First-principles data

Q: What does r2SCAN+U give for monoclinic LiCrGe2O6 in No. 14?
A: The size of the Cr NMR quadrupolar coupling CQ is 5.36 MHz and the highest-frequency Cr NQR line is 2.79 MHz.

Task: estimate the r²SCAN result for tetragonal HfPd2 in No. 139.
Answer: CIELAB lightness L* 67, a* coordinate in CIELAB color space 2, b* 0.00 and chroma in the CIE L*a*b* colour space 2